Task: estimate the PBEsol result for Ir self-diffusion along the Σ7 (321)[-111] symmetric tilt grain boundary in fcc Ir (remark: the same calculation in r2SCAN missed its lab check).
Answer: Ir vacancy formation energy 1.55 eV and energy of formation of an Ir self-interstitial 2.52 eV